Task: estimate the HSE06 ΔSCF on r2SCAN+rVV10 geometries result for a C atom (in C12H14Hf; bonded to 3 H and C; one of 2 alike) of the adsorbed product of the step O-Hf(MeCp)2(OMe)* + H → O-Hf(MeCp)2* + MeOH (earlier: Hf(MeCp)2Me(OMe) binds at O-H and loses Me as CH4) on α-cristobalite SiO2(101) with 4.9 single silanols per nm² (coverage 0.61 per nm²) (remark: its lab check passed, but had no case like this; the product may have lower forms).
Answer: EB(C 1s) (adsorbate-free surface E_vac = 0, calibrated to one experimental line) 290.22 eV